Calculated properties

When TiFe₂Co₂Ni₇ (No. 115) is calculated with PBEsol, the D_calc is 8.762 g/cm^3, the mean nearest-neighbor separation is 2.458 Å, the cell length a is 3.531 Å, the c is 10.46 Å and the average distance from the Ti site to its 12 nearest neighbors is 2.513 Å.

We ran PET-OMat-S (machine-learned potential) on K₄CuAs₂ (No. 166) and found that its lowest zone-center optical phonon frequency (negative if imaginary) is 42.77 cm^-1.

We ran vdW-DF-C09 on HfSiO₄ (No. 115) and found that its conduction-band effective mass is 0.34 m_0.

When GaAl₅N₃As₃ (No. 156) is calculated with PET-OMat-S (machine-learned potential), the shear modulus (VRH average) is 45.12 GPa, the Young's modulus (Voigt–Reuss–Hill average) is 116.4 GPa, the C11 is 137.8 GPa, the C12 is 53.18 GPa, the C13 is 62.58 GPa and the C33 is 224.1 GPa.

We ran rev-vdW-DF2 on MoReS₄ (No. 187) (under 6 GPa) and found that its computed VBM–CBM gap is 0.00 eV.

We ran PBEsol on CaMnF₄ (No. 140) and found that its largest local spin magnetic moment μ_spin is 4.553 μB.

We ran LDA on Ge2VBiS5 (P3m1) and found that its largest local spin magnetic moment μ_spin is 1.935 μB.

When Li₂IrCd (No. 216) is calculated with r2SCAN, the lowest zone-center optical phonon frequency (negative if imaginary) is 137.2 cm^-1.